Compound & Symmetry & Case & Functional & Remark & Result & observed \\
\hline
Bi(11-20) slab & No. 166 & A7 structure, 15.9 Å slab, with a stepped cut in a cell of 7.85 × 8.69 Å at 108° & r²SCAN & may depend on the slab's thickness & electron work function 3.9 eV & Bi (rhombohedral, R-3m): work function 4.34 eV \\
Mo & No. 229 & brittle cleavage along a (100) sheet of Pb solutes occupying Mo lattice sites, 2.52 Pb per nm² or 1 per 4 primitive cells of the plane, neutral cell, cut between atomic planes 1.58 Å apart, with Pb on the relaxed surface after cleaving & r²SCAN & r2SCAN probably overstates the clean faces' magnetism & electron work function (of the face with Pb) 3.7 eV & - \\